CuMgP in P-62m
functional: PET-OMat-S (machine-learned potential)
B_0: 95 GPa

IrB in P4/nmm, (100) surface, 8.5 Å film
functional: r2SCAN meta-GGA
mean NN distance: 2.021 angstrom
film thickness t from the outermost nuclear positions: 7.102 angstrom
shortest interatomic distance d_min: 1.942 angstrom

AuSr2N in R3m, (11-20) surface, 7.6 Å thin film
functional: optB88-vdW
E_vac − E_VBM: 1.34 eV

Fe8NiGa3 in C2, far pair
functional: HSE06 hybrid DFT
near-Fermi-level density of states (DOS, window half-width ≈ 0.4 eV): 0.363 states/eV per atom
spin polarization P close to the Fermi level: -37.97 %
total magnetic moment per cell: 44.98 Bohr magnetons
maximum local spin moment: 3.034 Bohr magnetons

MoAl in Fd-3m, Zn substituting for Al, 1 in 16
functional: DFT (PBEsol)
substitutional energy: 0.79 eV

Zn3Be2SSe4 in Cm, (010) surface, 3.8 Å thin film
functional: DFT (PBEsol)
surface formation energy: 0.36 J/m2

MnFe2Al3, (101) film, about 8 Å thick ({310} on the underlying cubic axes), with In for the outermost Al
functional: optB86b-vdW
E_vac − E_F: 4.34 eV

In5La3 in Cmcm, germanium at the indium position (site 3 of 3), 1-in-20 replacement
functional: r2SCAN meta-GGA
near-Fermi-level density of states (DOS, window half-width ≈ 0.4 eV): 0.630 states/eV per atom

CsNaZnS2, (001) film, about 8 Å thick (on the ordered crystal's own axes)
functional: DFT (PBEsol)
unit-cell edge length a: 7.693 angstrom
lattice parameter b: 12.15 angstrom
mean NN distance: 2.577 angstrom
separation of the outermost nuclei along the surface normal: 7.129 angstrom

Hf8Ni4AsP3 in Cm
functional: DFT (PBEsol)
formation enthalpy: -0.99 eV atom⁻¹

Cu3NiV4O14 in P1
functional: HSEsol
m_e*: 4.04 m0

CuNi2Nb in Pmmn
functional: r2SCAN meta-GGA
unit-cell edge length a: 4.306 angstrom
lattice parameter b: 5.211 angstrom
lattice parameter c: 4.417 angstrom
density ρ: 9.174 g/cc
mean NN distance: 2.496 angstrom
average distance from Nb to its 12 nearest neighbors: 2.607 angstrom

Nb2GaAlO8 in P-1
functional: MACE-MPA-0 (machine-learned potential)
Debye temperature from elastic wave velocities: 542.0 K

Cu4Ni, thin (110)-oriented layer, ~8 Å thick ({210} of the parent cubic lattice), outermost Cu replaced by Ru
functional: DFT (PBEsol)
E_vac − E_F: 4.28 eV

TaLa2KO6 in C2/m, neutral potassium vacancy, 40-atom supercell, elemental reference states
functional: DFT (PBEsol)
formation energy E_f: 3.85 eV

ZnTlLiSe2 in C2/m
functional: r2SCAN+SOC
remark: doubtful: it includes the strain energy of another functional's geometry
formation enthalpy: -0.85 eV atom⁻¹

Zn5CdS3Se3 in Cm, aluminum at the zinc position (site 3 of 5), 1-in-15 replacement
functional: PET-OMAD-S (machine-learned potential)
substitutional energy: -0.07 eV

Ti6PtAu in Pm-3, Cu substituting for Au, 1 in 4
functional: MACE-MPA-0 (machine-learned potential)
substitutional energy: 1.35 eV

Al3CuNiPt3 in R3
functional: SG4
near-Fermi-level density of states (DOS, window half-width ≈ 0.4 eV): 0.431 states/eV per atom

Co6Fe3Al2In in Immm
functional: r2SCAN+rVV10
formation enthalpy: -0.25 eV atom⁻¹

nickel monotelluride in R3m, (11-20) surface, 20.7 Å thin film
functional: DFT (PBEsol)
calculated E_gap: 0.00 eV

V8Ta3Zr in P3m1, neutral vanadium vacancy (site 3 of 4), calculated in a cell of 36 atoms
functional: r2SCAN meta-GGA
near-Fermi-level density of states (DOS, window half-width ≈ 0.4 eV): 1.115 states/eV per atom

In2MgP2 in P6_3/mmc, (10-10) surface, 10.2 Å thin film
functional: DFT-LDA
remark: doubtful: it includes the strain energy of another functional's geometry
surface formation energy: 1.27 J/m2

AlSr in Cmcm
functional: r2SCAN meta-GGA
near-Fermi-level density of states (DOS, window half-width ≈ 0.4 eV): 0.702 states/eV per atom

VInBaF6 in P3m1, neutral helium interstitial defect, 27-atom supercell, elemental reference states
functional: r2SCAN+D3(BJ)
formation energy E_f: 0.75 eV

scandium monosulphide in P6_3/mmc, indium at the scandium position, 1-in-16 replacement
functional: r2SCAN+rVV10
near-Fermi-level density of states (DOS, window half-width ≈ 0.4 eV): 0.411 states/eV per atom

yttrium disulfide in P2_1/c, (001) surface, 7.7 Å thin film
functional: DFT-LDA
E_vac − E_VBM: 6.46 eV

GaAlLa2O6 in P2_1/c
functional: HISS
volume per atom: 11.2 Å³ per atom

aluminium tetraoxycarbide in Cmc2_1, palladium at the aluminum position (site 2 of 3), 1-in-24 replacement
functional: r2SCAN meta-GGA
remark: doubtful
calculated largest eigenvalue gap in the neighborhood of the Fermi level: 1.454 eV

BaCoGa4 in Pmma, Cu substituting for Co, 1 in 4
functional: r2SCAN meta-GGA
near-Fermi-level density of states (DOS, window half-width ≈ 0.4 eV): 0.389 states/eV per atom

permingeatite (Cu3SbSe4), sodium at the antimony position, 1-in-4 replacement
functional: r2SCAN meta-GGA
substitutional energy: -0.30 eV

Sc5Bi in Cmmm
functional: r2SCAN meta-GGA
unit-cell edge length a: 4.452 angstrom
lattice parameter b: 14.40 angstrom
lattice parameter c: 4.539 angstrom
density ρ: 4.951 g/cc
mean NN distance: 3.161 angstrom
shortest interatomic distance d_min: 3.122 angstrom